[transition-state theory on rev-vdW-DF2//r²SCAN+rVV10] Si(111), with one H on each top Si atom, etch step (*Si)Ge(OH)3 + HF(g) → *SiH + GeF(OH)3(g) (HF breaking the last Ge-Si back bond), 1.15 nm² cell (remark: r2SCAN+rVV10 missed its lab check on barriers): common logarithm of the rate in s⁻¹ per empty site for crossing the barrier from the gas at 1 Torr and 25 °C = -20.0, common logarithm of the rate in s⁻¹ per empty site for crossing the barrier from the gas at 1 Torr and 250 °C = -10.7, common logarithm of the rate in s⁻¹ per empty site for crossing the barrier from the gas at 1 Torr and 600 °C = -5.6, log10 k (k in s⁻¹, reaction from the adsorbed state, 25 °C) = -18.7, log10 k (k in s⁻¹, reaction from the adsorbed state, 250 °C) = -5.6, log10 k (k in s⁻¹, reaction from the adsorbed state, 600 °C) = 1.5
[transition-state theory on HSE06-D3(BJ)//r²SCAN+rVV10] α-cristobalite SiO₂(101) with an F coverage of 4.9 nm⁻², ligand transfer F* + AlCl(CH3)2 → CH3* + AlFCl(CH3), which hands CH3 to a top Si atom (originally bonded to 3 O and 1 F), A = 1.63 nm² per surface cell (remark: r2SCAN+rVV10 missed its lab check on barriers; a higher saddle may lie on the way): log10 of the pseudo-first-order rate constant in s⁻¹ per free site, from the gas at 1 Torr and 150 °C = -5.0, log10 of the pseudo-first-order rate constant in s⁻¹ per free site, from the gas at 1 Torr and 250 °C = -4.2, log10 of the pseudo-first-order rate constant in s⁻¹ per free site, from the gas at 1 Torr and 350 °C = -3.6, log10 of the surface reaction rate constant in s⁻¹ at 150 °C, from the adsorbed state = 0.9, log10 of the surface reaction rate constant in s⁻¹ at 250 °C, from the adsorbed state = 2.9, log10 of the surface reaction rate constant in s⁻¹ at 350 °C, from the adsorbed state = 4.3